Q: What does MACE-MPA-0 (machine-learned potential) give for Fe6Ge2P(10-10) (P-62m) (21.8 Å thick)?
A: The surface energy per unit area is 1.6 J/m^2.

Task: estimate the r²SCAN result for AlBaInPd2(1 0 0) (P4/nmm) (6.8 Å thick).
Answer: surface energy per unit area 0.8 J/m^2

Task: estimate the LDA result for AlRu2Ti(1 1 0) (P4/mmm) (8.5 Å thick) (remark: doubtful: it includes the strain energy of another functional's geometry).
Answer: surface energy per unit area 2.8 J/m^2

Q: What does MS-PBEl give for the (110) surface of RuIr (I41/amd) (6.7 Å film) (remark: doubtful: it includes the strain energy of another functional's geometry)?
A: The surface energy per unit area is 3.3 J/m^2.

Task: estimate the r²SCAN result for Ga2In2STe3(11-20) (R3m) (6.2 Å thick).
Answer: surface energy per unit area 0.2 J/m^2

Task: estimate the GGA-PBEsol result for the (10-10) surface of Mg2Ga (P-62m) (20.1 Å film).
Answer: surface energy per unit area 0.8 J/m^2

Task: estimate the r2SCAN+SOC result for the (11-20) surface of PtAu3 (R-3m) (8.5 Å film) (remark: doubtful: it includes the strain energy of another functional's geometry).
Answer: surface energy per unit area 1.4 J/m^2

Q: What does r²SCAN give for C2CrTa(1 1 0) (P4/mmm) (10.8 Å thick) (remark: doubtful: it includes the strain energy of another functional's geometry)?
A: The surface energy per unit area is 1.9 J/m^2.